Computed values

formula & space group & system & theory & average nearest-neighbor distance [angstrom] & minimum first-shell distance around Ni [angstrom] & distance from Ni to its farthest first-shell neighbor [angstrom] \\
\hline
NiPt & P3m1 & +1.6% biaxial strain in the (11-20) plane, other dimensions held & DFT-PBE & 2.601 & 2.487 & 2.739 \\